{"compound": "PdGe4", "space_group": "P4/nbm", "method": "r2SCAN+rVV10", "permittivity at 633 nm (ε1)": -12, "permittivity at 633 nm (ε2)": 31}
{"compound": "Nd2AuP3", "space_group": "Pnma", "method": "r2SCAN", "states at the Fermi level per eV per atom of its element (Nd 5d)": 0.089, "states at the Fermi level per eV per atom of its element (Au 5d)": 0.039, "states at the Fermi level per eV per atom of its element (P 3p)": 0.090}
{"compound": "La3Co2B2N3", "space_group": "I4/mmm", "method": "r2SCAN", "volume [Å³/atom]": 14}
{"compound": "La3Rh2Zn9", "space_group": "Immm", "method": "r2SCAN", "field gradient Vzz (Rh) [×10²¹ V/m²]": -4.70, "field gradient's asymmetry (Rh)": 0.92}
{"compound": "In3TeCl7", "space_group": "Cm", "method": "r2SCAN+rVV10", "formation energy [eV/atom]": -1.3}
{"compound": "Li2PbHfF8", "space_group": "I-4", "method": "r2SCAN", "mean Bader charge (Li) [e]": 0.92, "mean Bader charge (Pb) [e]": 1.64, "mean Bader charge (Hf) [e]": 2.94, "mean Bader charge (F) [e]": -0.80}
{"compound": "Ta6AlSn", "space_group": "Pm-3", "method": "r2SCAN", "interband ε2 (3 eV)": 16, "interband ε2 (5 eV)": 11}
{"compound": "C18H24N4O8S2", "space_group": "P-1", "method": "HSE06", "calculated least direct gap [eV]": 4.09, "calculated band gap with spin-orbit coupling [eV]": 4.06}
{"compound": "CoPtCu", "space_group": "P4/nmm", "method": "r2SCAN", "field gradient Vzz (Co) [×10²¹ V/m²]": 1.77, "field gradient's asymmetry (Co)": 0.00, "quadrupole coupling size (Co) [MHz]": 17.9, "highest NQR line (Co) [MHz]": 3.84, "field gradient Vzz (Cu) [×10²¹ V/m²]": 0.06, "field gradient's asymmetry (Cu)": 0.00}
{"compound": "Bi2CuSnS5", "space_group": "Cmc2_1", "method": "r2SCAN", "states at the Fermi level per eV per atom of its element (Bi 6s)": 0.013, "states at the Fermi level per eV per atom of its element (Bi 6p)": 0.13, "states at the Fermi level per eV per atom of its element (Cu 3d)": 0.20, "states at the Fermi level per eV per atom of its element (Sn 5s)": 0.73, "states at the Fermi level per eV per atom of its element (Sn 5p)": 0.063, "states at the Fermi level per eV per atom of its element (S 3p)": 0.31}
{"compound": "ferrous fluoride (FeF2)", "space_group": "Pbca", "method": "r2SCAN+U", "calculated least direct gap [eV]": 2.97}
{"compound": "tristrontium diantimonide (Sr3Sb2)", "space_group": "I-42d", "method": "r2SCAN+rVV10", "mean Bader basin volume (Sr) [Å³]": 23.1, "mean Bader basin volume (Sb) [Å³]": 58.9}
{"compound": "CaMn2(P2O7)2", "space_group": "P1", "method": "HSE06", "sizes of the largest moments within atomic spheres (Mn) [μB]": 3.29}
{"compound": "Sc2Cu2Sn", "space_group": "Cmmm", "method": "r2SCAN", "interband ε2 (0.5 eV)": 50, "interband ε2 (0.75 eV)": 36, "interband ε2 (1 eV)": 25, "interband ε2 (1.25 eV)": 20, "interband ε2 (1.5 eV)": 16, "interband ε2 (2 eV)": 17}
{"compound": "Rh3Bi2As2", "space_group": "P21/c", "method": "r2SCAN", "field gradient Vzz (Bi) [×10²¹ V/m²]": 42.9, "field gradient's asymmetry (Bi)": 0.39, "quadrupole coupling size (Bi) [MHz]": 438, "highest NQR line (Bi) [MHz]": 72.0, "field gradient Vzz (As) [×10²¹ V/m²]": 14.8, "field gradient's asymmetry (As)": 0.51}
{"compound": "La4CoBi", "space_group": "C2/c", "method": "r2SCAN", "unscreened plasma energy of free electrons [eV]": 1.98, "least unscreened plasma energy over polarisations [eV]": 1.44, "lowest plasmon [eV]": 11.14, "sunlight absorbed by an opaque piece [%]": 46, "daylight through a 10 nm film [%]": 25, "width of hyperbolic range [eV]": 0.00}